First-principles data

formula & symmetry & case & functional & remark & result \\
\hline
Hf2YB6 & P6/mmm & constrained to the ScHf2B6 lattice & DFT-HSE06 & - & N(E) within ~0.2 eV of EF 0.121 states/eV per atom \\
Pd2ScLa & P4/mmm & - & DFT (LDA) & - & N(E) within ~0.2 eV of EF 0.966 states/eV per atom; mean magnitude of the group velocity on the Fermi surface 4.100 10⁵ m/s \\
Pd2Cu & I4/mmm & constrained to the PtPd2 lattice & DFT-r2SCAN & - & N(E) within ~0.2 eV of EF 1.062 states/eV per atom; mean magnitude of the group velocity on the Fermi surface 3.374 10⁵ m/s \\
Mo3Hf & P4/mmm & - & PBEsol+SOC & - & N(E) within ~0.2 eV of EF 0.736 states/eV per atom; mean magnitude of the group velocity on the Fermi surface 5.937 10⁵ m/s \\
MnTiBa2Se6 & P-3m1 & (0001) biaxial strain, ε = +1.5% & SCAN & not the ground state & N(E) within ~0.2 eV of EF 0.184 states/eV per atom; electron spin polarization in an energy window around EF 28.05 %; largest local magnetic moment (spin contribution) 3.244 μB \\
In2Cu2AuPdZr2 & P-4m2 & - & OFR2 & - & N(E) within ~0.2 eV of EF 0.220 states/eV per atom \\
CuAu-type IrNb & - & +1.6% biaxial strain parallel to (110), zero out-of-plane strain & N12 & - & N(E) within ~0.2 eV of EF 0.863 states/eV per atom; mean magnitude of the group velocity on the Fermi surface 5.870 10⁵ m/s; energy relative to the unstrained structure 12.90 meV per atom; average in-plane stress (tensile positive) 8.858 GPa \\
Zn5Sc & F-43m & constrained to the ScCu5 lattice & DFT-HSE06 & - & N(E) within ~0.2 eV of EF 0.301 states/eV per atom \\